With r²SCAN, we obtain for an In atom (bonded to 6 O; to 5 O without the defect; 2.56 Å from the defect) at interstitial H (charge -1; as a hydroxyl; nearest metals Ga at 2.5 Å, In at 2.6 Å, Zn at 2.8 Å, Zn at 2.9 Å and In at 3.1 Å) in InGaZnO4 (amorphous) (remark: not checked against measurements; a learned potential made the glass; it may ionize in a larger cell; metals trap two of the electrons, and in HSE06 such forms are almost never as stable as charge +1; without the cell's charged background, about 0.2 eV higher per unit of positive charge; with the core hole its sign may differ) an In 1s binding energy shift without final-state effects, relative to the In average in the defect-free film of -0.04 eV and an In 1s BE shift (initial state only, same atom, defective minus pristine) of -0.44 eV. With transition-state theory on optB88-vdW//r²SCAN+rVV10, we obtain for the reaction O-H* + CCTBA → O-Co2(CO)6(C6H10·H)* (CCTBA = dicobalt hexacarbonyl tert-butylacetylene) on amorphous SiO2 with 4.1×10¹⁴ OH/cm² (1.45 nm² cell, gas at 10 Pa) (remark: r2SCAN+rVV10 missed its lab check on sticking probabilities; one patch of a glass that a learned potential made; the adsorbed and transition states count from slightly different forms of the surface; the product can fall back, so it assumes a further step that takes 1 s; the reference surface relaxed to a lower form; the slab has a lower form; with estimated vibrations) a log10 of the net rate per site in s⁻¹ at 150 °C, for this reaction in the absence of competing ones of -8.2, a log10 of the net rate per site in s⁻¹ at 250 °C, for this reaction in the absence of competing ones of -9.7, a log10 of the net rate per site in s⁻¹ at 350 °C, for this reaction in the absence of competing ones of -10.8 and a log10 of the net rate per site in s⁻¹ at 450 °C, for this reaction in the absence of competing ones of -11.5.